1. La2ScRh4P3 (P-4m2), As substituting for P (8-fold site), 1 in 12: r²SCAN+SOC density of electronic states g(E) within roughly 0.4 eV on either side of the Fermi level 0.547 states/eV per atom
2. δ-Pd2Al3, Cr_Al defect (6-fold site), 1 in 27: HSE06 density of electronic states g(E) within roughly 0.4 eV on either side of the Fermi level 0.220 states/eV per atom, spin polarisation of the electronic states near the Fermi level 7.04 %, net spin magnetization integrated over the cell 4.48 μB, largest atomic spin magnetic moment 3.919 μB
3. Ir2 La5 Sn1 (#69): HSE06 density of electronic states g(E) within roughly 0.4 eV on either side of the Fermi level 0.783 states/eV per atom
4. Al5 Ta1 Ti4 (#10): r²SCAN+SOC density of electronic states g(E) within roughly 0.4 eV on either side of the Fermi level 0.715 states/eV per atom